Calculated properties

(101)-oriented As2 Ta1 surface (space group I4/mmm), 9.5 Å slab by hybrid DFT (HSE06) (remark: doubtful) => density of states within about 0.2 eV of the Fermi energy 0.322 states/eV per atom
Co1 Rh3 Ru3 (space group R3m) by DFT (r2SCAN) => density of states within about 0.2 eV of the Fermi energy 1.090 states/eV per atom, spin polarization around the Fermi energy -8.90 %, maximum site-projected spin moment 2.161 μB
(010)-oriented Co1 Ga1 Zr2 surface (space group P2_1/m), 5.6 Å slab by DFT (PBEsol) => density of states within about 0.2 eV of the Fermi energy 1.172 states/eV per atom
(110)-oriented Nb2 Ru1 Ta2 surface (space group I4/mmm), 9.0 Å slab by hybrid DFT (HSE06) => density of states within about 0.2 eV of the Fermi energy 0.747 states/eV per atom
(010)-oriented In2 Mg1 surface (space group Cm), 5.0 Å slab by WC (remark: doubtful) => density of states within about 0.2 eV of the Fermi energy 0.337 states/eV per atom
IrNi2Sb6 (space group P-31m), (11-20) surface, 9.9 Å film by DFT (PBEsol) (remark: doubtful) => density of states within about 0.2 eV of the Fermi energy 0.526 states/eV per atom
(110)-oriented L10 FeNi surface, 8.7 Å slab by DFT (PBEsol) => density of states within about 0.2 eV of the Fermi energy 0.879 states/eV per atom, spin polarization around the Fermi energy -58.29 %, maximum site-projected spin moment 2.902 μB
(110)-oriented Nb1 Rh1 Sb1 surface (space group F-43m), 4.3 Å slab by DFT (PBEsol) => density of states within about 0.2 eV of the Fermi energy 0.754 states/eV per atom, spin polarization around the Fermi energy 23.30 %, maximum site-projected spin moment 0.411 μB
(0001)-oriented Co3 Ge2 Zn2 surface (space group R-3m), 19.3 Å slab by DFT (r2SCAN) => density of states within about 0.2 eV of the Fermi energy 0.564 states/eV per atom
Y3RhPd2Sn3 (space group P-62m) by DFT-LDA => density of states within about 0.2 eV of the Fermi energy 0.462 states/eV per atom
(110)-oriented La1 P1 Pt2 Sn1 surface (space group P4/nmm), 6.7 Å slab by DFT (PBEsol) (remark: doubtful) => density of states within about 0.2 eV of the Fermi energy 0.556 states/eV per atom
Sc3CoIn (space group P63/mmc) by GAM => density of states within about 0.2 eV of the Fermi energy 0.997 states/eV per atom
MnRh2Sb (space group I4/mmm) by hybrid DFT (HSE06) => density of states within about 0.2 eV of the Fermi energy 0.245 states/eV per atom, spin polarization around the Fermi energy 10.93 %, maximum site-projected spin moment 4.290 μB
(10-10)-oriented P1 Se2 Y3 surface (space group P-3m1), 13.8 Å slab by hybrid DFT (HSE06) => density of states within about 0.2 eV of the Fermi energy 0.312 states/eV per atom
Hf1 S2 Se2 Ta1 (space group Cm), sheet, layer count 1 by HSE06+D3(BJ) => density of states within about 0.2 eV of the Fermi energy 0.270 states/eV per atom
Ir3Zn (space group I4/mmm), (100) surface, 5.7 Å film by hybrid DFT (HSE06) => density of states within about 0.2 eV of the Fermi energy 0.669 states/eV per atom
(010)-oriented Hf2 Ru1 Si2 surface (space group C2/m), 6.0 Å slab by hybrid DFT (HSE06) => density of states within about 0.2 eV of the Fermi energy 0.571 states/eV per atom
(100)-oriented Al1 Cu5 Zn2 surface (space group I4/mmm), 9.3 Å slab by DFT (PBEsol) (remark: doubtful) => density of states within about 0.2 eV of the Fermi energy 0.272 states/eV per atom
(101)-oriented Ca1 Ni4 Sn2 surface (space group I4/mcm), 8.1 Å slab by r2SCAN+rVV10+SOC => density of states within about 0.2 eV of the Fermi energy 0.692 states/eV per atom
Ir1 Ni1 (space group R-3m) by hybrid DFT (HSE06) => density of states within about 0.2 eV of the Fermi energy 0.826 states/eV per atom, Fermi-surface average of v_F 6.007 10⁵ m/s
(110)-oriented Sc5 Si2 Te2 surface (space group Cmce), 12.9 Å slab by DFT (PBEsol) => density of states within about 0.2 eV of the Fermi energy 1.033 states/eV per atom
NbRh2Al3, (110) film, about 8 Å thick (on the ordered crystal's own axes), with Ag for the outermost Al by BEEF-vdW => density of states within about 0.2 eV of the Fermi energy 0.670 states/eV per atom
Ir2 La5 Zn5, (100) film, thickness ≈ 12 Å, indices referred to the ordered cell, Sc substituted for the outermost La by hybrid DFT (HSE06) => density of states within about 0.2 eV of the Fermi energy 0.671 states/eV per atom
Mo5 Ta2 (space group R-3m) by optB86b-vdW => density of states within about 0.2 eV of the Fermi energy 0.470 states/eV per atom
YGe3 (space group Cmcm), (100) surface, 10.0 Å film by DFT (PBEsol) => density of states within about 0.2 eV of the Fermi energy 0.635 states/eV per atom
Se4 Sn1 Ta1 (space group C2/m), sheet, number of layers: 2 by TASK => density of states within about 0.2 eV of the Fermi energy 0.387 states/eV per atom
(100)-oriented Al1 Fe2 Pd8 surface (space group C2/m), 19.8 Å slab by GAM => density of states within about 0.2 eV of the Fermi energy 0.674 states/eV per atom, spin polarization around the Fermi energy -57.21 %, maximum site-projected spin moment 3.445 μB
(100)-oriented In1 Mg2 Sn1 Sr1 surface (space group I4mm), 9.3 Å slab by BEEF-vdW (remark: doubtful) => density of states within about 0.2 eV of the Fermi energy 0.384 states/eV per atom
Ag2 Au2 La1 (space group I4/mmm) by DFT (PBEsol) => density of states within about 0.2 eV of the Fermi energy 0.411 states/eV per atom, G_H 26.23 GPa, Hill-averaged Young's modulus 72.33 GPa, C11 113.9 GPa, C12 96.57 GPa, C13 81.54 GPa
(001)-oriented Au2 Hf1 Pd1 surface (space group Pmmn), 15.0 Å slab by DFT (PBEsol) => density of states within about 0.2 eV of the Fermi energy 0.549 states/eV per atom
(100)-oriented Bi3 Ca2 In2 surface (space group C2/m), 8.1 Å slab by optB88-vdW => density of states within about 0.2 eV of the Fermi energy 0.715 states/eV per atom
(010)-oriented Ag2 Al3 Cu7 surface (space group Imm2), 16.6 Å slab by DFT (PBEsol) => density of states within about 0.2 eV of the Fermi energy 0.283 states/eV per atom